formula & functional & shortest bond from adsorbate Ru to surface Ru [Å] & shortest bond from adsorbate C to surface Ru [Å] & longest C-C bond length within the adsorbate [Å] & Ru-C bond length within the adsorbate [Å] \\
\hline
Ru(C$_6$H$_6$) on Ru(10-11) & rev-vdW-DF2 & 2.40 & 2.12 & 1.47 & 2.10 \\